Calculated properties

When the F–F complex (FO–FO) in ferroelectric orthorhombic hafnium(IV) oxide (charge state -1, total spin 1/2, O sites with CN = 3 (avg. O–Hf 2.10 Å) and CN = 4 (avg. 2.18 Å), point group ≈ C1) is calculated with r2SCAN on HSE06 geometries (remark: this charge is never the stable one; the electron may be partly the host's own), the spin population summed over all F atoms is 0.02 electrons, the spin population summed over all Hf atoms is 0.69 electrons and the spin population summed over all O atoms is 0.29 electrons.

When a freestanding 0.62 nm thick membrane with (110) surface orientation, made of CoSi (cobalt monosilicide) (space group P213) (Si-terminated 12-layer film, both faces cut 0.58 Å above the next Co/Si layer, one-sided ordered O adsorption of 3.7 atoms/nm² on the top) is calculated with RPBE on rescaled r2SCAN geometries (remark: functionals differ widely on its moments), the max. site magnetic moment is 0.50 μ_B, the minimum local magnetic moment (negative if antiparallel to the largest) is -0.01 μ_B and the Σμ_i over all atoms in the 17-atom cell is 1.70 μ_B.

We ran TASK on Ge on Si's site near the interface of SiO2 on Si3N4 (0.9 Å into the amorphous SiO2 from interface 2, at a site bonded to 1 N + 3 O) (remark: one site in one model; the same calculation in HSE06 missed its lab check) and found that its Hubbard U of the defect level, U_eff, with q = -1 as the middle charge state is 0.04 eV.

When the reaction H2* → 2 H* on Mo(321) precovered with 1.8 PhEt per nm² (1.67 nm² cell, PhEt: ethylbenzene) is calculated with rev-vdW-DF2 (remark: this method missed its lab check on clean surfaces' barriers; it may split as it lands), the forward activation barrier from the adsorbed reactant is 0.00 eV.